Simulation summary

Nb in Im-3m, (111) surface, 4.7 Å film
functional: rev-vdW-DF2
remark: doubtful: it includes the strain energy of another functional's geometry
E$_{surf}$: 2.63 J/m2
observed: Nb (Im-3m): mean surface energy 2.1 J/m² (high temperature, near melting point)

orthorhombic MgCu$_2$O$_3$(100) surface in Pmmn, film 6.1 angstroms in thickness
functional: MACE-MPA-0 (machine-learned potential)
E$_{surf}$: 0.85 J/m2

rhombohedral NaMoO$_2$(11$\bar{2}$0) surface in R$\bar{3}$m, film 8.5 angstroms in thickness
functional: PET-OMAD-S (machine-learned potential)
E$_{surf}$: 1.01 J/m2

hexagonal close-packed nickel(10$\bar{1}$0) surface, film 10.6 angstroms in thickness
functional: vdW-DF-cx
remark: doubtful: it includes the strain energy of another functional's geometry
E$_{surf}$: 2.81 J/m2
observed: Ni (Fm-3m): mean surface energy 1.9 J/m² (solid-vapour, near melting point)